First-principles data

In₂AlSe₃ (P1), free-standing 2D crystal, 2 ML / HSE06+D3 / electron affinity: 3.8 eV
NiNb2S6 (C2/m), neutral Nb vacancy, 27-atom cell / rVV10 / density of states within about 0.4 eV of the Fermi level: 0.320 states/eV per atom